Computed values

HSE06 predicts that NaYAsBr (#160) ((0001) in-plane biaxial strain of -1%) has a calculated bandgap of 2.62 eV.

LDA gives Cd3ZnSe4 (#156) a calculated bandgap of 0.45 eV.

r2SCAN gives CuMnP (P4/nmm) (+2.4% uniaxial strain along [100]) a calculated bandgap of 0.00 eV.

PBE gives YCrO3 (#167) (under biaxial strain of -1.5% in the (0001) plane, other dimensions fixed) a calculated bandgap of 1.56 eV.

r2SCAN gives BAs (P63/mmc) (-1% biaxial strain in the (0001) plane) (remark: doubtful: the gap is so narrow that the bands may be crossed or inverted) a calculated bandgap of 0.06 eV. In experiments on unstrained BAs (zincblende, F-43m), the band gap is 1.82 eV.

r2SCAN predicts that Ta2NbN3 (Imm2) (Imm2 order with 42% unlike pairs) has a calculated bandgap of 0.00 eV.

PBEsol gives Al8As7P (#25) a calculated bandgap of 1.27 eV.

HSE06@PBE predicts that CdZnTe2 (#156) (under 3 GPa) has a calculated bandgap of 1.77 eV.